Calculated properties

4H-silicon carbide, Zn substituting for Si, Si(h) site, total magnetization 3 μ_B (q = +1) and 2 μ_B (q = 0)
functional: hybrid DFT (HSE06)
remark: the spin is unsure; such energies were too low in their lab check
vertical PL energy, conduction band electron captured by the defect at q = +1: 2.60 eV
vertical optical ionization energy, hole to the valence band, initial charge state +1: 0.54 eV

antiferrodistortive strontium titanate, Mg substituting for Ti, spin state with total moment 1 μB for defect charge -1 and 0 μB for defect charge -2
functional: DD-r2SCAN
remark: one charge is never the lowest (negative U); depends on the cell's size; may include a distortion of the host itself; such values missed their lab check
vertical PL energy, conduction band electron captured by the defect at q = -1: 1.92 eV
vertical optical ionization energy, hole to the valence band, initial charge state -1: 1.83 eV

wurtzite gallium nitride in P63mc, complex of Be substituting for Ga and a Ga vacancy defect, spin state with total moment 2 μB for defect charge 0 and 3 μB for defect charge -1
functional: DD-r2SCAN
remark: the same atoms are lower as another defect; may be a broken-symmetry spin state; the spin is unsure; such values missed their lab check
vertical PL energy, conduction band electron captured by the defect at q = 0: 1.84 eV
vertical excitation energy from the defect level to the CBM, initial charge state -1: 2.95 eV
vertical PL energy, valence band hole captured by the defect at q = -1: 0.74 eV
vertical optical ionization energy, hole to the valence band, initial charge state 0: 1.85 eV

bixbyite indium oxide, complex of Ti substituting for In and an In vacancy defect, 6-fold O-coordinated In site (mean distance 2.18 Å) and 6-fold O-coordinated In site (mean distance 2.19 Å), total magnetic moment 1 μB for q = -1 and 0 μB for q = -2, metastable configuration for q = -1
functional: HISS
remark: one charge is never the lowest (negative U); the host also self-traps holes; such values missed their lab check
vertical PL energy, valence band hole captured by the defect at q = -2: 0.75 eV
vertical optical ionization energy, hole to the valence band, initial charge state -1: 3.31 eV

β-gallium oxide in C2/m, complex of Li substituting for Ga and an O vacancy defect, CN(Ga site) = 4 O at 1.84 Å on average, CN(O site) = 3 Ga at 1.91 Å on average, total moment 2 μ_B in the +2 charge state and 1 μ_B in the +1 charge state
functional: DFT (r2SCAN)
remark: one charge would lose its carrier to a band; such energies were too low in their lab check
vertical PL energy, conduction band electron captured by the defect at q = +2: 2.28 eV

monoclinic ZrO2 in P21/c, Se on O's site, on the O site with 3 Zr neighbours at a mean 2.09 Å, net spin 0 μB at charge +4 and 1 μB at charge +3, in a metastable form at charge +4
functional: HISS
remark: it has rearranged away from the named sites; one charge is never the lowest (negative U); the host also self-traps holes; such values missed their lab check
vertical PL energy, valence band hole captured by the defect at q = +3: 0.32 eV
vertical optical ionization energy, hole to the valence band, initial charge state +4: 4.40 eV

carbon (C) in Fd-3m, substitutional Pt atom, spin state with total moment 1 μB for defect charge +1 and 0 μB for defect charge 0
functional: hybrid DFT (HSE06)
remark: the spin is unsure; such energies were too low in their lab check
vertical PL energy, conduction band electron captured by the defect at q = +1: 2.54 eV
vertical excitation energy from the defect level to the CBM, initial charge state 0: 3.21 eV
vertical PL energy, valence band hole captured by the defect at q = 0: 2.09 eV
vertical optical ionization energy, hole to the valence band, initial charge state +1: 2.75 eV

monoclinic hafnium oxide, complex of a Hf vacancy defect and interstitial H, spin state with total moment 1 μB for defect charge 0 and 0 μB for defect charge -1
functional: hybrid DFT (HSE06)
remark: the host also self-traps holes; such energies were too low in their lab check
vertical PL energy, valence band hole captured by the defect at q = -1: 0.33 eV
vertical optical ionization energy, hole to the valence band, initial charge state 0: 3.35 eV

alpha-Al2O3 in R-3c, interstitial Ag, net spin 2 μB at charge +3 and 1 μB at charge +2
functional: DD-r2SCAN
remark: the same atoms are lower as another defect; such values missed their lab check
vertical PL energy, conduction band electron captured by the defect at q = +3: 6.85 eV
vertical excitation energy from the defect level to the CBM, initial charge state +2: 9.42 eV
vertical PL energy, valence band hole captured by the defect at q = +2: 0.73 eV
vertical optical ionization energy, hole to the valence band, initial charge state +3: 3.30 eV

ordered Hf0.5Zr0.5O2 in Pc, Zn substituting for Hf, spin state with total moment 1 μB for defect charge -1 and 0 μB for defect charge -2
functional: HISS
remark: one charge is never the lowest (negative U); such values missed their lab check
vertical PL energy, conduction band electron captured by the defect at q = -1: 3.35 eV
vertical excitation energy from the defect level to the CBM, initial charge state -2: 6.36 eV

cubic yttrium oxide, Bi substituting for Y, 6-coordinate Y site, mean Y–O bond length 2.28 Å, spin-only moments 0 μB (charge -2) and 1 μB (charge -3), charge -3 in a higher-lying local minimum
functional: hybrid DFT (HSE06)
remark: one charge is never the lowest (negative U); one charge would lose its carrier to a band; the host also self-traps holes; such energies were too low in their lab check
vertical PL energy, valence band hole captured by the defect at q = -3: 4.17 eV

disilicon dinitride oxide (Si2N2O) in Cmc21, Cu substituting for Si, spin state with total moment 2 μB for defect charge -1 and 1 μB for defect charge -2
functional: DD-r2SCAN
remark: such values missed their lab check
vertical PL energy, conduction band electron captured by the defect at q = -1: 4.01 eV
vertical excitation energy from the defect level to the CBM, initial charge state -2: 5.54 eV
vertical PL energy, valence band hole captured by the defect at q = -2: 2.51 eV
vertical optical ionization energy, hole to the valence band, initial charge state -1: 4.04 eV

hexagonal La2O3 in P-3m1, Co on La's site, net spin 6 μB at charge +2 and 5 μB at charge +1
functional: DD-r2SCAN
remark: the same atoms are lower as another defect; the spin is unsure; the host also self-traps holes; such values missed their lab check
vertical PL energy, valence band hole captured by the defect at q = +1: 0.08 eV
vertical optical ionization energy, hole to the valence band, initial charge state +2: 2.36 eV

α-quartz silica, complex of P substituting for Si and an O self-interstitial, total magnetization (μB): 1 for q = 0, 0 for q = -1, metastable minimum for q = 0
functional: HISS
remark: such values missed their lab check
vertical PL energy, conduction band electron captured by the defect at q = 0: 3.16 eV
vertical excitation energy from the defect level to the CBM, initial charge state -1: 7.70 eV
vertical PL energy, valence band hole captured by the defect at q = -1: 1.28 eV
vertical optical ionization energy, hole to the valence band, initial charge state 0: 5.81 eV

zinc-blende gallium phosphide, Ir substituting for Ga, spin state with total moment 0 μB for defect charge +2 and 1 μB for defect charge +1
functional: DD-r2SCAN
remark: such values missed their lab check
vertical PL energy, conduction band electron captured by the defect at q = +2: 1.92 eV
vertical excitation energy from the defect level to the CBM, initial charge state +1: 2.28 eV
vertical PL energy, valence band hole captured by the defect at q = +1: 0.07 eV
vertical optical ionization energy, hole to the valence band, initial charge state +2: 0.43 eV

β-silicon nitride, complex of O substituting for N and a N vacancy defect, 3-fold Si-coordinated N site (mean distance 1.73 Å) and 3-fold Si-coordinated N site (mean distance 1.74 Å), total magnetic moment 0 μB for q = +2 and 1 μB for q = +1, metastable configuration for q = +1
functional: DFT (r2SCAN)
remark: one charge is never the lowest (negative U); the pair isn't bound at some charges; such energies were too low in their lab check
vertical PL energy, conduction band electron captured by the defect at q = +2: 1.67 eV
vertical excitation energy from the defect level to the CBM, initial charge state +1: 3.43 eV
vertical PL energy, valence band hole captured by the defect at q = +1: 1.56 eV
vertical optical ionization energy, hole to the valence band, initial charge state +2: 3.32 eV

hafnon (hafnium silicate), Fe substituting for Hf, total magnetization (μB): 7 for q = +1, 6 for q = 0, metastable minimum for q = +1
functional: HISS
remark: the spin is unsure; such values missed their lab check
vertical PL energy, conduction band electron captured by the defect at q = +1: 5.87 eV
vertical optical ionization energy, hole to the valence band, initial charge state +1: 2.34 eV

rutile titanium dioxide, Ir substituting for Ti, spin state with total moment 1 μB for defect charge 0 and 0 μB for defect charge -1
functional: DD-r2SCAN
remark: depends on the cell's size; such values missed their lab check
vertical PL energy, conduction band electron captured by the defect at q = 0: 0.90 eV
vertical excitation energy from the defect level to the CBM, initial charge state -1: 2.17 eV

IGZO (InGaZnO4) in P2/m, complex of W substituting for In and an O self-interstitial, ordered-cation cell, In site, coordination number 6 (O), d_avg = 2.19 Å, M = 1 μB (q = +2), M = 0 μB (q = +1), metastable at q = +2
functional: hybrid DFT (HSE06)
remark: one charge is never the lowest (negative U); such energies were too low in their lab check
vertical PL energy, conduction band electron captured by the defect at q = +2: 0.80 eV
vertical optical ionization energy, hole to the valence band, initial charge state +2: 2.22 eV

2H-aluminum nitride, vanadium substituting for Al, spin state with total moment 2 μB for defect charge 0 and 3 μB for defect charge -1
functional: hybrid DFT (HSE06)
remark: such energies were too low in their lab check
vertical PL energy, conduction band electron captured by the defect at q = 0: 0.16 eV
vertical excitation energy from the defect level to the CBM, initial charge state -1: 1.72 eV
vertical PL energy, valence band hole captured by the defect at q = -1: 3.88 eV
vertical optical ionization energy, hole to the valence band, initial charge state 0: 5.43 eV

diamond cubic Si in Fd-3m, As on Si's site next to interstitial F, net spin 0 μB at charge +2 and 1 μB at charge +1
functional: HISS
remark: one charge is never the lowest (negative U); the pair isn't bound at some charges; such values missed their lab check
vertical PL energy, conduction band electron captured by the defect at q = +2: 0.34 eV
vertical excitation energy from the defect level to the CBM, initial charge state +1: 0.76 eV
vertical PL energy, valence band hole captured by the defect at q = +1: 0.66 eV
vertical optical ionization energy, hole to the valence band, initial charge state +2: 1.09 eV

zinc-blende ZnTe, Zn vacancy defect, spin state with total moment 1 μB for defect charge -1 and 0 μB for defect charge -2
functional: HISS
remark: such values missed their lab check
vertical PL energy, conduction band electron captured by the defect at q = -1: 1.81 eV
vertical optical ionization energy, hole to the valence band, initial charge state -1: 0.82 eV

boron nitride (BN) in F-43m, Fe substituting for B, total magnetization (μB): 0 for q = +1, 1 for q = 0, metastable minimum for q = 0
functional: DD-r2SCAN
remark: a lower electronic state was found; such values missed their lab check
vertical PL energy, conduction band electron captured by the defect at q = +1: 3.87 eV
vertical excitation energy from the defect level to the CBM, initial charge state 0: 5.09 eV
vertical PL energy, valence band hole captured by the defect at q = 0: 1.59 eV
vertical optical ionization energy, hole to the valence band, initial charge state +1: 2.81 eV

zirconium silicate (ZrSiO4) in I41/amd, O vacancy defect, spin state with total moment 0 μB for defect charge +2 and 1 μB for defect charge +1
functional: DD-r2SCAN
remark: one charge is never the lowest (negative U); such values missed their lab check
vertical PL energy, conduction band electron captured by the defect at q = +2: 1.60 eV
vertical excitation energy from the defect level to the CBM, initial charge state +1: 6.12 eV
vertical PL energy, valence band hole captured by the defect at q = +1: 1.56 eV
vertical optical ionization energy, hole to the valence band, initial charge state +2: 6.08 eV